Computed values

rev-vdW-DF2 run on COOH adsorbed on the Al-terminated Ni2Al3(10-11) surface finished: closest O(ads)–Al(surf) contact = 1.92 angstrom, closest C(ads)–Al(surf) contact = 2.06 angstrom, longest intra-adsorbate O-C bond length = 1.33 angstrom, intramolecular O–H bond length of the adsorbed species = 0.99 angstrom